Formula & Space group & Case & Theory & Volume [Å³/atom] \\
\hline
ZnAlBO$_4$ & No. 82 & under biaxial strain of -1.6% in the (001) plane & r2SCAN & 10.0 \\